Calculated properties

Task: estimate the PET-MAD-S 1.6 (machine-learned potential) result for La$_2$RhAu (space group Amm2, No. 38).
Answer: formation enthalpy -0.83 eV atom⁻¹

Task: estimate the rVV10 result for Sn$_2$Ge$_2$STe$_2$Se (space group Pm, No. 6).
Answer: formation enthalpy -0.28 eV atom⁻¹

Q: What does LDA give for Hf$_2$InO (space group R3m, No. 160)?
A: The formation enthalpy is -1.49 eV atom⁻¹.

Task: estimate the r2SCAN result for Ta$_5$MoN$_6$ (space group P$\bar{6}$, No. 174).
Answer: formation enthalpy -1.15 eV atom⁻¹

Q: What does MS2 give for Ca₃AsIBr₂ (space group #123)?
A: The formation enthalpy is -1.81 eV atom⁻¹.

Q: What does OFR2 give for HfMoNb$_2$Ge$_2$ (space group I4mm, No. 107) (remark: doubtful: it includes the strain energy of another functional's geometry)?
A: The formation enthalpy is -0.34 eV atom⁻¹.

Task: estimate the rSCAN result for Au3Zn (space group P-6m2).
Answer: formation enthalpy -0.09 eV atom⁻¹

Q: What does rMS-RPBEl give for TaPt (space group P4/mmm)?
A: The formation enthalpy is -0.71 eV atom⁻¹.

Task: estimate the mBEEF result for Ti3Ga (space group Pm-3n).
Answer: formation enthalpy -0.35 eV atom⁻¹

Q: What does HSE06 give for CsAgSe (space group P4/nmm, No. 129)?
A: The formation enthalpy is -0.76 eV atom⁻¹.

Task: estimate the HSE06 result for Hf$_2$Pb (space group I4/mcm, No. 140).
Answer: formation enthalpy -0.07 eV atom⁻¹

Task: estimate the HSE06 result for Ba$_2$Ag (space group R$\bar{3}$m, No. 166) (remark: doubtful: it includes the strain energy of another functional's geometry).
Answer: formation enthalpy -0.11 eV atom⁻¹

Task: estimate the r2SCAN+D4 result for Zn3InAlS6 (space group R3) (remark: doubtful: it includes the strain energy of another functional's geometry).
Answer: formation enthalpy -1.04 eV atom⁻¹

Q: What does PET-OMAD-S (machine-learned potential) give for MgAg$_3$ (space group P6$_3$/mmc, No. 194)?
A: The formation enthalpy is -0.17 eV atom⁻¹.

Task: estimate the r2SCAN result for LaYV$_2$O$_8$ (space group I$\bar{4}$m2, No. 119).
Answer: formation enthalpy -3.28 eV atom⁻¹

Q: What does HSE06 give for Ru$_2$IrCuAl$_2$ (space group F222, No. 22)?
A: The formation enthalpy is -0.16 eV atom⁻¹.

Task: estimate the HSE06 result for LaZnSi (space group P6$_3$/mmc, No. 194).
Answer: formation enthalpy -0.72 eV atom⁻¹

Task: estimate the PET-MAD-S 1.6 (machine-learned potential) result for Na2LiInBr6 (space group R3).
Answer: formation enthalpy -1.59 eV atom⁻¹

Task: estimate the r2SCAN+SOC result for InGaSbP (space group Cm) (remark: doubtful: it includes the strain energy of another functional's geometry).
Answer: formation enthalpy -0.27 eV atom⁻¹

Task: estimate the PBEsol result for RbNaH$_2$Cl$_4$ (space group I422, No. 97).
Answer: formation enthalpy -1.25 eV atom⁻¹

Task: estimate the SCAN result for AuSeH (space group P$\bar{1}$, No. 2) (remark: doubtful: it includes the strain energy of another functional's geometry).
Answer: formation enthalpy -0.09 eV atom⁻¹

Task: estimate the MACE-MPA-0 (machine-learned potential) result for ordered Ti$_2$In$_{0.5}$Ga$_{0.5}$ (space group C2/m, No. 12).
Answer: formation enthalpy -0.24 eV atom⁻¹

Q: What does PET-MAD-S 1.6 (machine-learned potential) give for Hg$_7$Se$_3$Te$_4$ (space group R3m, No. 160)?
A: The formation enthalpy is -0.22 eV atom⁻¹.

Task: estimate the LDA result for NiPt$_2$Au$_9$ (space group C2/m, No. 12) (remark: doubtful: it includes the strain energy of another functional's geometry).
Answer: formation enthalpy 0.04 eV atom⁻¹

Task: estimate the HSE06 result for VNiAs (space group P-62m) (remark: doubtful: it includes the strain energy of another functional's geometry).
Answer: formation enthalpy -0.48 eV atom⁻¹

Task: estimate the AM05 result for Ta$_6$Cr$_2$MoCo$_3$ (space group Immm, No. 71) (remark: doubtful: it includes the strain energy of another functional's geometry).
Answer: formation enthalpy -0.09 eV atom⁻¹

Q: What does PBEsol give for Na2CuSnCl6 (space group R3)?
A: The formation enthalpy is -1.22 eV atom⁻¹.

Task: estimate the PBEsol result for LaHg$_3$Al (space group I4mm, No. 107).
Answer: formation enthalpy -0.43 eV atom⁻¹

Task: estimate the PET-OMat-S (machine-learned potential) result for ScRh2Ag (space group P4/mmm).
Answer: formation enthalpy -0.43 eV atom⁻¹

Task: estimate the HSE06 result for Hf3Ti3Mo2WCu3 (space group Imm2).
Answer: formation enthalpy 0.02 eV atom⁻¹

Q: What does SevenNet-l3i5 (machine-learned potential) give for Al4AsBi3 (space group Pmm2)?
A: The formation enthalpy is -0.03 eV atom⁻¹.

Q: What does LDA give for InGe$_2$ (space group C2/m, No. 12)?
A: The formation enthalpy is 0.25 eV atom⁻¹.